DFT results

CdTe (cadmium telluride), Hf_Cd center | r2SCAN+rVV10 | minimum Hf–Te interatomic distance in charge state +1 2.77 Å | off-center displacement of Hf (charge state +1) 0.06 Å